r²SCAN predicts that the (001) surface of PdBiTe in P213 (10.0 Å film) has a surface energy of 0.44 J/m².